Simulation summary

formula & functional & remark & dissociation energy at 0 K [eV] \\
\hline
gas-phase dissociation Mg(OH)(OMe)⁺ → Mg(OH) + OCH3⁺ (rearranged) & ωB97M-V//ωB97X-D3(BJ) & not checked against measurements & 2.02 \\
the gas-phase dissociation SiMe3(OEt)⁺ → SiMe2(OEt) + CH3⁺ & ωB97M-V//ωB97X-D3(BJ) & not checked against measurements & 4.66 \\
IrOCl$_2$⁻(g) → IrOCl⁻(g) + Cl(g) & ωB97M-V//ωB97X-D3(BJ) & not checked against measurements; a ground state's spin is unsure & 3.18 \\
gas-phase dissociation BCl2(SMe)⁻ → BCl(SMe) + Cl⁻ & ωB97M-V//ωB97X-D3(BJ) & not checked against measurements & 1.63 \\
gas-phase dissociation Ir(EtCp)(C2H4)⁻ → Ir(C2H4)⁻ + EtCp & ωB97M-V//ωB97X-D3(BJ) & not checked against measurements; a ground state's spin is unsure; spin-contaminated & 4.32 \\
GeH$_2$F⁺ → GeHF⁺ + H (gas phase) & ωB97M-V//ωB97X-D3(BJ) & not checked against measurements & 3.29 \\
gas-phase dissociation Zn(OEt)⁺ → Zn + OEt⁺ (rearranged) & ωB97M-V//ωB97X-D3(BJ) & not checked against measurements; the ion is at best metastable & -0.81 \\
reaction AlH$_2$(PH$_3$)⁺(g) → AlH(PH$_3$)(g) + H⁺(g) & ωB97M-V//ωB97X-D3(BJ) & not checked against measurements & 9.89 \\
gas-phase dissociation Mo(EtCp)(CO)2⁻ → Mo(EtCp)(CO)⁻ + CO & ωB97M-V//ωB97X-D3(BJ) & not checked against measurements; a ground state's spin is unsure & 2.74 \\
the gas-phase dissociation MoO2Br2⁺ → MoO2Br + Br⁺ & ωB97M-V//ωB97X-D3(BJ) & not checked against measurements & 4.13 \\
the gas-phase dissociation SeHEt⁺ → SeH + C2H5⁺ & ωB97M-V//ωB97X-D3(BJ) & not checked against measurements & 1.84 \\
the gas-phase dissociation SnCl3(O2CH)⁻ → SnCl3 + O2CH⁻ & ωB97M-V//ωB97X-D3(BJ) & not checked against measurements & 2.55 \\